DFT results

Cu₂MgS₃SeSi [Cm], hydrogen in an interstitial position (Hᵢ) by r²SCAN with HSE06 band edges → unpaired-spin count for q = +1 0.00, unpaired-spin count for q = 0 1, unpaired-spin count for q = -1 0.00
In2Se2S [C2/m], S on In's site, site 4i at 0.12 0 0.44 by r²SCAN+rVV10 with HSE06 band edges (remark: The perfect crystal gains by a distortion that a defect or a carrier set off in another calculation, so it is probably unstable at 0 K, and these numbers are for the undistorted form) → unpaired-spin count for q = +1 0.00, unpaired-spin count for q = 0 1, unpaired-spin count for q = -1 0.00